Calculated properties

When As on the Hf site in monoclinic hafnium dioxide (direction-averaged, defect charge -1, carrier-phonon scattering not included) is calculated with HSE06 (partly with r2SCAN force constants) + T-matrix and Boltzmann transport (remark: the same calculation in r2SCAN missed its lab check on dopants that give free carriers; the defect's scattering is probably a little low; the host's anharmonic force constants fit less well than usual), the critical defect concentration for a 10% drop in κL at 300 K is 9.4e+19 cm⁻³.
We ran HSE06 (partly with r2SCAN force constants) + T-matrix and Boltzmann transport on Hf on the Si site in zinc-blende carborundum (electrically neutral) (remark: the same calculation in r2SCAN missed its lab check; from a small supercell, whose images affect the defect strongly) and found that its critical defect concentration for a 10% drop in κL at 300 K is 1.4e+18 cm⁻³ and its critical defect concentration for a 50% drop in κL at 300 K is 3.4e+19 cm⁻³.